First-principles data

| crystal | case | method | remark | binding energy (positive if bound) relative to interstitial H 4.3 Å into the β-Ga2O3 (Fermi level at the VBM of β-Ga2O3) [eV] | binding energy (positive if bound) relative to interstitial H 4.3 Å into the β-Ga2O3 (Fermi level at mid-gap of β-Ga2O3) [eV] |
|---|---|---|---|---|---|
| W on Ga's site with added H near the interface of amorphous Al2O3 on β-Ga2O3(-201) | 0.3 Å into the β-Ga2O3 from interface 1 | HSE06 | one site in one model; the passivant doesn't stay bonded at the defect; not checked against measurements | -0.06 | -0.06 |